DFT results

r²SCAN gives a Si dopant on a B site (site 3 of 3) in AlBP$_2$ (P3m1) (1 in 9) a lattice parameter along the a axis of 3.547 Å, a unit-cell edge length c of 17.96 Å, a mean distance between the dopant and its 4 nearest neighbours of 2.342 Å and a change in cell volume per atom of 2.382 %.